HSE06 hybrid DFT predicts that AlV3C2N2 (P-6m2) has a theoretical band-gap energy of 0.00 eV.

PBE0 gives C12H6N2O2S (P21/c) (at 2 GPa) a theoretical band-gap energy of 3.51 eV.

HSE06 hybrid DFT predicts that AgCuAlInS4 (I-4) has a formation energy per atom of -0.74 eV/atom.

HSEsol predicts that In5Al3PSb7 (Pmm2) (on the lattice of Ga5Al3PSb7) has a theoretical Eg^dir of 0.901 eV.

r2SCAN meta-GGA gives ScAgO2 (P3m1) an effective mass of electrons of 0.46 m₀.

PBEsol+DMFT predicts that VSnS4 (I-4) has a highest long-lived on-site d-electron moment in the paramagnetic (PM) phase of 0.644 μB, a max. instantaneous d moment of 1.818 μB and a mass enhancement m*/m of 1.767.

r2SCAN meta-GGA predicts that Co6Al (R-3) (at 3 GPa) has a volume of 11.1 Å³/atom.

HSE06+D3(BJ) predicts that HfTaTeSSe2 (C2/m) has a theoretical band-gap energy of 0.00 eV.

r2SCAN meta-GGA gives SbAl3N2P2 (P3m1) a volume of 15.6 Å³/atom.

r2SCAN meta-GGA gives chalcopyrite MgGeAs2 (at 0.5 GPa) a volume of 24.5 Å³/atom.

r2SCAN meta-GGA predicts that ScGa2AlN4 (Pm) (+6.75% shear strain between [100] and [010]) has an average nearest-neighbour interatomic distance of 1.929 Å, a minimum distance from Sc to its nearest neighbors of 2.021 Å and a maximum first-shell bond length around scandium of 2.142 Å.

DFT-LDA predicts that Pb4SO3 (P-43m) has an average DOS within approximately ±0.2 eV of the Fermi level of 0.209 states/eV per atom.

SOGGA gives Fe2Pt3Pd7 (C2/m) (on the lattice of Fe2Pt3Ni7) an average DOS within approximately ±0.4 eV of the Fermi level of 0.929 states/eV per atom, a DOS spin polarization near EF of -18.91 % and a maximum spin magnetic moment on a single atom of 3.000 μB.

r2SCAN meta-GGA gives ScRhGaAl4 (P4/mmm) a second-order elastic constant C33 of 205.6 GPa, a second-order elastic constant C44 of 73.61 GPa, a polycrystalline Poisson's ratio ν (Hill average) of 0.232, a vL (polycrystal) of 6.636 km/s, a polycrystalline shear wave velocity of 3.922 km/s and a Debye temperature ΘD from the average sound velocity of 505.6 K.

r2SCAN meta-GGA gives Sc6WO12 (R-3) (at 1.5 GPa) (remark: doubtful) an effective mass of electrons of 4.62 m₀.

r2SCAN+D3(BJ) predicts that Sn2PtS3Se3 (P3m1) (+1% uniaxial strain along [1-100]) has a volume of 23.1 Å³/atom.

Tersoff (force field) predicts that GeSi13 (Cm) (+1.6% uniaxial strain along [010], other dimensions held) has an E(ε) − E(0) of 2.793 meV/atom and a uniaxial normal stress (compression negative) of 2.756 GPa.

OFR2 predicts that Ge2SnSSe2 (C2) (C2 order with 50% unlike pairs) (remark: doubtful: the gap is so narrow that the bands may be crossed or inverted) has a theoretical band-gap energy of 0.07 eV.

HSE06 hybrid DFT predicts that KAg3ZrSe2S2 (Cmm2) has a theoretical band-gap energy of 2.18 eV.

HSE06+D3(BJ) gives CAl4Br6O (R3m) a theoretical band-gap energy of 2.86 eV.

r2SCAN meta-GGA predicts that Mn5Ni (Amm2) (+1% uniaxial strain along [010]) has a cell parameter a of 3.930 Å, a b lattice parameter of 2.474 Å, a lattice parameter c of 12.85 Å, a calculated density of 8.862 g/cc, an average nearest-neighbour interatomic distance of 2.414 Å and a minimum distance from Mn to its nearest neighbors of 2.401 Å.

r2SCAN+D3(BJ) predicts that TiMoReS6 (Cm) (+3.6% uniaxial strain along [100], other dimensions held) has an average nearest-neighbour interatomic distance of 2.392 Å, a minimum distance from Mo to its nearest neighbors of 2.403 Å and a maximum first-shell bond length around molybdenum of 2.407 Å.

r2SCAN meta-GGA predicts that Ta4ReSe10 (Cm) (remark: doubtful: it includes the strain energy of another functional's geometry) has a formation energy per atom of -0.85 eV/atom.

DFT (PBEsol) predicts that BaRu2SiP (I4mm) (-2% uniaxial strain along [001]) has a volume of 19.0 Å³/atom.